Computed values

Crystal, Symmetry, Theory, Remark, Formation energy from the elements [eV atom⁻¹]
Zr3Ir2RhGa3, P-62m, r2SCAN, -, -0.9
Ti-Ru-Ni-Al compound Ti2RuNi2Al5, P4/mmm, HSE06, doubtful: it includes the strain energy of another functional's geometry, -0.7